Computed values

Compound, Space group, System, Functional, Remark, Surface formation energy [J/m^2]
SrGeSe₃(001) slab, "C2/m, #12", d_slab = 14.1 Å, HSE, doubtful: it includes the strain energy of another functional's geometry, 0.14
TiHfGe(101̄0) slab, "P6̄2m, #189", d_slab = 12.1 Å, GGA-PBEsol, -, 2.46
Ni₃Sr₂(101̄0) slab, "P3̄m1, #164", d_slab = 14.0 Å, AM05, doubtful: it includes the strain energy of another functional's geometry, 1.42
HfZrCSb, P-3m1, "(11-20) surface, 8.5 Å film", r²SCAN, -, 1.71
Ga₂WHf₂(100) slab, "P4/mbm, #127", d_slab = 13.8 Å, GGA-PBEsol, -, 2.57
Al₂Ru₃Ti(101̄0) slab, "P3̄m1, #164", d_slab = 11.1 Å, r²SCAN, -, 2.78
Mo₃W₅(101̄0) slab, "R32, #155", d_slab = 6.1 Å, r2SCAN+SOC, doubtful: it includes the strain energy of another functional's geometry, 3.59
Sn₂Ru₂Mg(100) slab, "P4/mbm, #127", d_slab = 11.2 Å, optB88-vdW, doubtful: it includes the strain energy of another functional's geometry, 1.67